DFT results

Within r2SCAN+rVV10, cubic NbC(100) grown on body-centered cubic Li(100) is found to have an interfacial work of separation of 1.64 J/m2, a shortest film–substrate distance of 2.06 Å and a ΔΦ (NbC relative to Li) of 0.534 eV. Within r2SCAN+rVV10, B1 CdO(100) grown on orthorhombic Gd3NbO7(010) is found to have an interfacial work of separation of 0.798 J/m2, a shortest film–substrate distance of 2.03 Å and a potential step due to the interface dipole of -1.25 eV. rhombohedral NiCl2(0001) grown on rhombohedral CrCl3(0001) was studied in r2SCAN+rVV10, where its interfacial work of separation equals 0.234 J/m2, its shortest film–substrate distance equals 3.57 Å and its potential step due to the interface dipole equals -0.0141 eV. cubic ZnTe(110) grown on tetragonal Bi2O2Se(103) was studied in r2SCAN+rVV10, where its interfacial work of separation equals 0.540 J/m2, its shortest film–substrate distance equals 1.95 Å and its potential step due to the interface dipole equals 0.801 eV. Within r2SCAN+rVV10, body-centered cubic Nb(110) grown on tetragonal TiAl(101) is found to have an interfacial work of separation of 4.03 J/m2, a shortest film–substrate distance of 2.55 Å and a ΔΦ (Nb relative to TiAl) of 0.159 eV. stannite-type Ag2ZnSnS4(001) grown on TiO2(112) (I4_1/amd) was studied in r2SCAN+rVV10, where its interfacial work of separation equals 0.417 J/m2, its shortest film–substrate distance equals 2.34 Å and its potential step due to the interface dipole equals -0.291 eV. Within r2SCAN+rVV10, cubic TbHg(100) grown on cubic BaSnO3(100) (remark: this method failed a lab check: work of separation) is found to have an interfacial work of separation of 1.39 J/m2. Within r2SCAN+rVV10, R-3m B(11-20) on P4mm BaTiO3(110) is found to have an interfacial work of separation of 1.88 J/m2, a shortest film–substrate distance of 1.36 Å and a potential step due to the interface dipole of 0.672 eV. Pnma Ca2Sn(001) on I4/mmm BaO2(001) was studied in r2SCAN+rVV10, where its interfacial work of separation equals 2.16 J/m2, its shortest film–substrate distance equals 2.06 Å and its potential step due to the interface dipole equals -0.0658 eV. Within r2SCAN+rVV10, Fm-3m Cu(100) on P213 ZrOS(100) (remark: this method failed a lab check: work of separation) is found to have an interfacial work of separation of 1.79 J/m2. Fm-3m NaF(100) on R-3m LaCuO2(11-20), fit 2 was studied in r2SCAN+rVV10, where its interfacial work of separation equals 0.511 J/m2, its shortest film–substrate distance equals 2.41 Å and its potential step due to the interface dipole equals -0.179 eV. P63mc GaN(10-10) on Cmc21 Al4CO4(110) was studied in r2SCAN+rVV10, where its interfacial work of separation equals 1.49 J/m2, its shortest film–substrate distance equals 1.97 Å and its potential step due to the interface dipole equals -0.690 eV.